Simulation summary

Formula  Space group  Case  Functional  Remark  Se 3d core-level binding energy shift relative to substitutional Se on the S site in charge state 0 [eV]  Initial-state contribution to the Se 3d core-level shift relative to substitutional Se on the S site in charge state 0 [eV]  Final-state screening term in ΔEB(Se 3d) relative to Se_S(q = 0) [eV]
2H-MoS2  P63/mmc  F on S's site next to Se on S's site, 2H polytype, at the measured lattice, charge +1, atom: Se with 3 Mo at 2.51 to 2.53 Å, 6 S at 3.15 to 3.24 Å and 1 F at 3.18 Å, part of the defect  r2SCAN ΔSCF  such values missed their lab check, which had only other elements  0.41  0.41  0.00